Computed values

r2SCAN meta-GGA run on monoclinic Al2GaB2P5 (space group Cm, no. 8), uniaxial ε_[010] = +4.5%, ε_⊥ = 0 (remark: without LO-TO splitting) finished: highest Γ-point phonon frequency = 682 cm⁻¹
DFT (PBEsol) run on rhombohedral ordered In0.25Ga0.5Al0.25 (space group R-3m, no. 166) (remark: without LO-TO splitting) finished: highest Γ-point phonon frequency = 244 cm⁻¹